ZnSe (F-43m) with 6.25% of the Se atoms replaced by Sb (1.4×10²¹ cm⁻³), neutral dopants in a periodic supercell, undoped r2SCAN lattice parameters, without SOC by HSE06 on r2SCAN geometries (remark: not checked against measurements; its carriers are neither clearly free nor bound; the valence band edge is ill-defined) → calculated mean energy of the majority-spin Sb p level in the gap (above the valence band edge) 0.04 eV, calculated bottom of the majority-spin Sb p level in the gap (above the valence band edge) -0.16 eV, calculated top of the majority-spin Sb p level in the gap (above the valence band edge) 0.20 eV, filling of the majority-spin Sb p level in the gap 100 %, share on Sb of the majority-spin Sb p level in the gap 38 %
bare GaN(10-10), ordered monolayer of the amine C6H7N (R-NH2 → RNH2*, R = phenyl) by BEEF-vdW on rev-vdW-DF2 geometries (remark: this kind of calculation missed its lab check; at one density or more, protons moved, so the layer isn't quite the equation's product) → packing density with the lowest energy per molecule (out of 2.43, 3.04 and 4.06) 3.04 molecules/nm²
Nb4N3 (I4/mmm, #139) by RPBE on rescaled r2SCAN geometries → energy of formation -0.85 eV/atom
CoCl2(10-14) with one added CoCl2 unit, reaction Co(NH3)* + 2 Cl* → CoCl2(NH3)(g) at the added Co atom (originally bonded to 4 Cl), 1.49 nm² surface cell by RPBE//r2SCAN+rVV10 (remark: not checked against measurements; its electronic state is in doubt) → desorption energy of the etch product 0.45 eV
short-circuited TiN(111)/Hf0.5Zr0.5O2(001)/TiN(111) capacitor with a polar Pca2_1 film and N-terminated electrodes, 8 cation planes thick, ordered alloy, rock-salt TiN strained to fit the film, abrupt single-domain model, polarization counted from cubic fluorite, with 1/2 O removed for each outermost cation at its top interface, polarized toward the top interface, at the interface that the polarization points toward by r2SCAN+rVV10 (remark: not checked against measurements; an electrode reconstructed; the film reconstructed here) → areal density of contacts from the film's Hf to the electrode's Ti 11.4 per nm², shortest length of contacts from the film's Hf to the electrode's Ti 2.89 Å, mean length of contacts from the film's Hf to the electrode's Ti 3.34 Å, areal density of contacts from the film's Zr to the electrode's Ti 11.4 per nm², shortest length of contacts from the film's Zr to the electrode's Ti 3.00 Å, mean length of contacts from the film's Zr to the electrode's Ti 3.33 Å
N2H4(ads) → NH2NH(ads) + H(ads) on Rh(211) with 1.7 nm⁻² of preadsorbed hexafluoroacetylacetonate, 1.78 nm² cell, hfac: hexafluoroacetylacetonate by RPBE//rev-vdW-DF2 (remark: the layer has a lower arrangement that the search missed; the barrier may be too high, as the path starts above the reactants' lowest state; the layer rearranges into a higher form than its reference, and a lower one may exist; the search may have missed a lower arrangement of the layer; any barrier to entering the layer is left out) → energy of the transition state relative to the gas-phase reactant 0.25 eV
F-terminated m-HfO2(-111) (18.3 F nm⁻²), reaction Hf* + 4 F* + 2 SiBr4(g) → Hf vacancy + HfF2Br2(g) + 2 SiFBr3(g) at a top Hf atom (originally bonded to 6 F; already out on the surface, 6.3 Å from its lattice site), after surface restructuring, in a cell of 1.31 nm² by r2SCAN+rVV10 (remark: this method missed its lab check on which materials etch; the surface has many rebuilt forms, and lower ones may exist; the surface is metastable, as it has a lower form) → overall reaction energy per atom removed 1.86 eV
o-HfO2 (Pca2_1, #29), Hf-site Ti paired with an O self-interstitial, charge -1, spin 1/2, about C1 symmetry, nucleus: Hf with 7 O at 2.06 to 2.23 Å, 2.06 Å from the atom with the most spin by r2SCAN on HSE06 geometries (remark: this charge is never the stable one; the electron may be partly the host's own; the isotropic part lacks core polarization) → isotropic ¹⁷⁷Hf hyperfine coupling a -9.40 MHz, axial ¹⁷⁷Hf hyperfine coupling b (A∥ = a + 2b) -0.40 MHz
bare Al(111), ordered monolayer of the sulfonic acid C8H18O3S (R-SO3H → RSO3* + ½ H2, R = octyl), 4.84 molecules per nm², 1 per cell by BEEF-vdW on rev-vdW-DF2 geometries (remark: not checked against measurements; a thicker slab binds a little more weakly) → reaction energy per molecule (from the uncoated surface and the gas, negative if favourable) -2.21 eV
(101) surface of α-cristobalite SiO2 bearing 2.4 trimethylsiloxy and 2.4 OH groups per square nanometer, S atom (in COS; bonded to C) of reacted COS (turned into C2H3OS (with CH3 from the slab, on Si)), coverage 0.61 × 10¹⁴ cm⁻² by r2SCAN ΔSCF on r2SCAN+rVV10 geometries (remark: not checked against measurements; one of several forms of this termination; other products may be lower) → core-level S 2p3/2 binding-energy shift (relative to S bonded to C in gaseous COS) -3.55 eV, initial-state part of the S 2p3/2 shift (relative to S bonded to C in gaseous COS) -1.99 eV, final-state (screening) part of the S 2p3/2 shift (relative to S bonded to C in gaseous COS) -1.56 eV
bixbyite In2O3, In-site Ge paired with In-site Mg, Q = 0 e, one In site with CN = 6, d(In–O) = 2.18 Å, the other with CN = 6, d(In–O) = 2.13–2.23 Å by DFT-r2SCAN (remark: such values missed their lab check) → initial-state O 1s binding-energy shift from the perfect crystal (mean over 2 atoms 3.4 Å from the defect's centre) 0.23 eV, initial-state O 1s binding-energy shift from the perfect crystal (one atom 3.6 Å from the defect's centre) -0.55 eV
amorphous indium gallium zinc oxide with an atomic ratio of In:Ga:Zn = 1:3:2, O atom (bonded to 1 In and 2 Ga; 3.35 Å from the defect) at an O vacancy (charge 0; the missing O was bonded to 2 In and 2 Zn; nearest metals Zn at 1.4 Å, In at 1.8 Å, Zn at 2.3 Å, In at 3.1 Å and Zn at 3.2 Å) by HSE06 on r2SCAN geometries (remark: such values missed their lab check; a learned potential made the glass) → quadrupole coupling C_Q of ¹⁷O -2.66 MHz
zinc-blende ZnSe (F-43m, #216), Se-site H, charge state +1, off-center H, free-carrier scattering neglected, defect concentration 1×10²⁰ cm⁻³ by r2SCAN + T-matrix and Boltzmann transport (remark: this method missed its lab check on dopants that give free carriers; the defect's scattering is probably a little low) → reduction of the lattice thermal conductivity at 300 K 46 %, added thermal resistivity at 300 K 47 m K/kW
zinc-blende BP (F-43m, #216), B-site Pd by DD-RSH-CAM → distance from the Pd atom to its nearest neighbour, P (charge +1) 2.17 Å, displacement of the Pd atom from the lattice site (charge +1) 0.30 Å, distance from the Pd atom to its nearest neighbour, P (charge -1) 2.17 Å, displacement of the Pd atom from the lattice site (charge -1) 0.17 Å
aqueous [Hf(H3SiO4)2(H2O)6]²⁺, dodecahedral, singlet, ligand bound by 2 O, protonated at O ×6; ligand, in any protonation state: silicate by ωB97M-V/SMD//B3LYP-D4 with no outer waters → HOMO energy -11.109 eV, LUMO energy (may be a diffuse state) 0.251 eV, continuum solvation energy -1028.0 kJ/mol, dipole moment (about the center of mass) 29.25 D
amorphous indium gallium zinc oxide with an atomic ratio of In:Ga:Zn = 2:1:3, O atom (of a hydroxyl; neighbours Ga at 1.90 Å (which has 4 O), In at 2.61 Å (6 O); H at 0.984 Å; 0.98 Å from the defect) at interstitial H (charge +1; as a hydroxyl; nearest metals Ga at 2.4 Å, In at 2.6 Å, In at 2.7 Å, In at 2.8 Å and In at 3.1 Å) by LAK with a full core hole on r2SCAN geometries (remark: such values missed their lab check; a learned potential made the glass) → shift of the onset of the O K-edge absorption (relative to the same atom without the defect) 1.91 eV, shift of the centroid of the O K-edge absorption (relative to the same atom without the defect) 1.07 eV
Au (Fm-3m, #225), free-standing (111) nanofilm (thickness 0.71 nm), 3-atomic-layer slab, ordered N adsorption on the top side at a coverage of 6.8 × 10¹⁴ atoms/cm², conduction along [10-1] at 300 K by DFT-r2SCAN (remark: not checked against measurements; the adsorbed layer is unstable against desorbing as molecules) → ballistic conductance per width (Fermi level shifted by -0.2 eV) 4.23 G₀/nm, ballistic conductance per width (Fermi level shifted by -0.1 eV) 4.63 G₀/nm, ballistic conductance per width (Fermi level shifted by +0.1 eV) 4.30 G₀/nm, ballistic conductance per width (Fermi level shifted by +0.2 eV) 3.54 G₀/nm
Re interstitial in a-Ru70Ta30, relaxed from the largest voids, site-averaged by RPBE on r2SCAN geometries (remark: not checked against measurements; a learned potential made the glass) → solution energy (against bulk Re) 0.25 eV, solution energy at the easiest hop's saddle (against bulk Re) 1.78 eV
clean 4H-SiC(11-20) surface, N atom (bonded to 2 C and Hf, and to Si of the surface; one of 3 alike) of intact adsorbed Hf(NMe2)4, coverage 0.93 × 10¹⁴ cm⁻² by HSE06 ΔSCF on r2SCAN+rVV10 geometries (remark: its lab check passed, but had no case like this; partly dissociated, with a bond stretched by over 18%) → core-level N 1s binding energy (from the vacuum level of the adsorbate-free surface, calibrated to one measured line) 405.11 eV
a-In-Ga-Zn-O (In:Ga:Zn = 2:1:2) containing an Cl_i defect by DFT-HSE06 (remark: a learned potential made the glass; not checked against measurements; a lower hop is often missed; one hop doesn't show how mobile it is) → standard deviation over sites of the lowest single-hop barrier (charge -1, Cl moves to another place) 0.38 eV
sphalerite (ZnS), Zn-site P by DD-RSH-CAM → zero phonon line (hole capture at charge 0) 2.37 eV, relaxation energy (hole capture at charge 0) 1.08 eV, mean phonon energy (hole capture at charge 0) 18 meV, lower bound on the Huang Rhys factor (hole capture at charge 0) 59.2, classical barrier to nonradiative capture (hole capture at charge 0) 0.39 eV, emission peak if radiative (hole capture at charge 0) 1.29 eV
clean (110)-oriented In0.5Ga0.5As surface, surface As atom (bonded to H, 2 Ga and In; 0.6 Å below the adsorbate-free surface's top heavy atom) beside reacted HBr (split into Br (on In) and H (on As)), coverage 0.69 × 10¹⁴ cm⁻² by r2SCAN+rVV10 (remark: the alloy is an ordered stand-in; other products may be lower) → bond length As-H 1.51 Å, shortest bond length As-Ga 2.47 Å, longest bond length As-Ga 2.51 Å, bond length As-In 2.64 Å
missing indium atom near the interface of In0.5Ga0.5As coherently grown on InP(001), 2.2 Å into the In0.5Ga0.5As from interface 1, at a site bonded to 4 As, Fermi level at the VBM of In0.5Ga0.5As, against tetragonal In by DFT-r2SCAN (remark: one site in one model; a broken-symmetry spin state; not checked against measurements) → formation energy (charge -1) 3.55 eV
a-As2Se3, reaction As-Se + H2 → As-H + H-Se of one molecule with one As-Se bond, single typical site: bond length 2.45 Å, As under attack with 3 Se neighbors, departing Se with 2 As neighbors and a bond angle of 85° by r2SCAN+rVV10 (remark: barely checked against measurements; a learned potential made the glass; probably about 0.2 eV too low, to judge by coupled cluster on molecules) → transition-state energy (relative to the free gas and the empty glass) 1.54 eV, activation barrier (from the molecule's lowest state beside the bond) 1.03 eV